First-principles data

[DFT (r2SCAN)] Cl_i defect in amorphous In-Ga-Zn oxide, cation ratio In:Ga:Zn = 1:4:1, charge -1, as a chloride ion, with Cl bonded to Zn at 2.50 Å, In at 2.60 Å, Zn at 2.66 Å (remark: a learned potential made the glass): highest local vibrational mode frequency of the defect (harmonic, frozen host) = 272 cm-1, Bader charge q_Bader of that Cl = -0.70 e